gas-phase protolysis Ni(CH2CHCH2)Cp + HCOOH → Ni(HCOO)Cp + CH3CHCH2 by ωB97M-V//ωB97X-D3(BJ) => Eckart tunneling enhancement factor at 100 °C for the highest TS of the reaction on the triplet surface 2.7, Eckart tunneling enhancement factor at 200 °C for the highest TS of the reaction on the triplet surface 1.9, Eckart tunneling enhancement factor at 300 °C for the highest TS of the reaction on the triplet surface 1.5, Eckart tunneling enhancement factor at 400 °C for the highest TS of the reaction on the triplet surface 1.4
HfO2 + 3.12 at.% In + 3.12 at.% Ta (cation basis), orthorhombic Pbca, antipolar, stress-free, one quasi-random Hf30InTaO64 cell by r2SCAN+rVV10 => effective CN of O 3.4, mean interatomic distance from O to its bonded neighbors 2.130 Å
cyclo[CH2CH2CH2CHCH](a) → cyclo[CH2CH2CHCHCH](a) + H(a) step on a NbSi2(10-12) slab with Si termination by rev-vdW-DF2 (remark: the barrier may be too low, as DFT didn't follow the whole path) => d(C–H) at the transition state for the bond being cleaved 1.70 Å, abs(ν_imag) at the TS, rigid slab 652 cm⁻¹, Bader charge on the adsorbate in the transition state (net) -0.94 e, zero-point vibrational energy correction to the forward reaction barrier -0.16 eV
amorphous-phase Si2N2O, reaction Si-O + HF → Si-F + H-O of one molecule with one Si-O bond, at one 1.62 Å bond picked for a low transition state, with the attacked Si bonded to 2 O and 2 N, and the leaving O to 2 Si at an angle of 94° to the bond by r2SCAN+rVV10 (remark: a learned potential made the glass; the molecule splits at another bond first; the attacked bond doesn't fully break) => calculated Eg (supercell, Γ, product state) 3.92 eV
fully strained (unrelaxed in-plane) epitaxial Ag layer on Au(111), 2 monolayers by r2SCAN+rVV10 => Φ 4.49 eV, shortest bond from the contact layer to a substrate Au atom 2.88 Å, Bader atomic charge averaged over the first layer 0.11 e, abs(ms) per atom in the topmost layer, Hirshfeld partitioning 0.00 μ_B, surface d-band center vs. EF, top layer -4.38 eV
amorphous SiO2 with 4.1 Si-CH3 per nm², C atom (in a molecule with no bond to the surface; bonded to O and 2 C; one of 2 alike) of intact adsorbed hexafluoroacetylacetone (enol), coverage 0.69 per nm² by HSE06 ΔSCF on r2SCAN+rVV10 geometries (remark: its lab check passed, but had no case like this; one small patch, and a learned potential made the glass; at best metastable, as a reacted form is lower) => carbon 1s ionisation energy referred to the adsorbate-free surface's vacuum level after calibration against a single measured line 293.36 eV
InGaZnO4 in a low-density amorphous state at 4.75 g/cm³, Ga atom (bonded to 4 O at 1.83 to 1.87 Å) (the lower in coupling of 2 such), defect-free, quenched sample 6 by r2SCAN with semicore states (remark: such values missed their lab check; a learned potential made the glass) => ⁷¹Ga QCC (C_Q) 10.7 MHz
zinc-blende GaAs, interstitial Mg by DD-RSH-CAM (remark: a lower state may be missing; a further charge may be stable; this method missed its lab check) => highest stable charge state 2 e, lower end of the stable charge-state range 0.00 e